reaction 45/13 Al3Ta(s) + Al(CH3CH(CH2)CH3)3(g) → 37/13 Al4C3(s) + 45/13 TaC(s) + 27/2 H2(g) by r2SCAN+rVV10//rev-vdW-DF2 (remark: this method missed its lab check, putting depositions too far uphill) => ZPE-uncorrected reaction energy (electronic energies only) 0.75 eV, reaction Gibbs energy at 200 °C with all gaseous species at partial pressures of 1 bar -8.94 eV, reaction Gibbs energy at 300 °C with all gaseous species at partial pressures of 1 bar -10.32 eV, reaction Gibbs energy at 400 °C with all gaseous species at partial pressures of 1 bar -11.74 eV
reaction Ir(C2H4)2Cp(g) + 5/2 CH3CH2OH(g) → Ir(s) + 5/2 CH3CHO(g) + 9/2 C2H4(g) by rev-vdW-DF2 (remark: this method missed its lab check, putting depositions too far uphill) => ZPE-uncorrected reaction energy (electronic energies only) 2.01 eV, reaction Gibbs energy at 200 °C with all gaseous species at partial pressures of 1 bar -1.23 eV, reaction Gibbs energy at 300 °C with all gaseous species at partial pressures of 1 bar -1.82 eV, reaction Gibbs energy at 400 °C with all gaseous species at partial pressures of 1 bar -2.40 eV
reaction RuCl2(CO)3(g) + 3 N2O(g) → Ru(s) + 3 CO2(g) + Cl2(g) + 3 N2(g) by optB88-vdW//rev-vdW-DF2 (remark: this method missed its lab check, putting depositions too far uphill) => ZPE-uncorrected reaction energy (electronic energies only) -6.56 eV, reaction Gibbs energy at 200 °C with all gaseous species at partial pressures of 1 bar -8.42 eV, reaction Gibbs energy at 300 °C with all gaseous species at partial pressures of 1 bar -8.78 eV, reaction Gibbs energy at 400 °C with all gaseous species at partial pressures of 1 bar -9.13 eV
reaction Ru(acac)2(CO)2(g) + 4 [AlH(CH3)2]2(g) → RuAl6(s) + 2 Al(acac)(CH3)2(g) + 2 CO(g) + 4 H2(g) + 12 CH3(g), acac: acetylacetonate by optB88-vdW//rev-vdW-DF2 (remark: this method missed its lab check, putting depositions too far uphill) => ZPE-uncorrected reaction energy (electronic energies only) 20.10 eV, reaction Gibbs energy at 200 °C with all gaseous species at partial pressures of 1 bar 9.03 eV, reaction Gibbs energy at 300 °C with all gaseous species at partial pressures of 1 bar 7.02 eV, reaction Gibbs energy at 400 °C with all gaseous species at partial pressures of 1 bar 5.03 eV
reaction Ir(acac)3(g) + AlH3(N(CH3)3)(g) → IrAl(s) + 6 C2H4(g) + 3 HCHO(g) + HCN(g) + 2 CO(g) + H2O(g), acac: acetylacetonate by r2SCAN+rVV10//rev-vdW-DF2 (remark: this method missed its lab check, putting depositions too far uphill) => ZPE-uncorrected reaction energy (electronic energies only) 8.97 eV, reaction Gibbs energy at 200 °C with all gaseous species at partial pressures of 1 bar -0.34 eV, reaction Gibbs energy at 300 °C with all gaseous species at partial pressures of 1 bar -2.10 eV, reaction Gibbs energy at 400 °C with all gaseous species at partial pressures of 1 bar -3.85 eV
the reaction [RuF5]2(g) + 14 SiH2Cl2(g) → Ru2Si3(s) + 5 SiCl2F2(g) + 6 SiHCl3(g) + 11 H2(g) by rev-vdW-DF2 (remark: this method missed its lab check, putting depositions too far uphill) => ZPE-uncorrected reaction energy (electronic energies only) -23.46 eV, reaction Gibbs energy at 200 °C with all gaseous species at partial pressures of 1 bar -26.92 eV, reaction Gibbs energy at 300 °C with all gaseous species at partial pressures of 1 bar -27.54 eV, reaction Gibbs energy at 400 °C with all gaseous species at partial pressures of 1 bar -28.19 eV
reaction of Rh(CH2CHCH2)3 vapor with 9 equiv of NH3 gas yielding solid rhodium, 9 equiv of HCN gas and 33/2 equiv of H2 gas by rev-vdW-DF2 (remark: this method missed its lab check, putting depositions too far uphill) => ZPE-uncorrected reaction energy (electronic energies only) 18.46 eV, reaction Gibbs energy at 200 °C with all gaseous species at partial pressures of 1 bar 5.01 eV, reaction Gibbs energy at 300 °C with all gaseous species at partial pressures of 1 bar 2.97 eV, reaction Gibbs energy at 400 °C with all gaseous species at partial pressures of 1 bar 0.90 eV
reaction 3/2 [RhCl(CO)2]2(g) + 11 SiH3Cl(g) → Rh3Si4(s) + 7 SiCl2(g) + 6 CO(g) + 33/2 H2(g) by r2SCAN+rVV10//rev-vdW-DF2 (remark: this method missed its lab check, putting depositions too far uphill) => ZPE-uncorrected reaction energy (electronic energies only) 8.65 eV, reaction Gibbs energy at 200 °C with all gaseous species at partial pressures of 1 bar -2.67 eV, reaction Gibbs energy at 300 °C with all gaseous species at partial pressures of 1 bar -4.76 eV, reaction Gibbs energy at 400 °C with all gaseous species at partial pressures of 1 bar -6.87 eV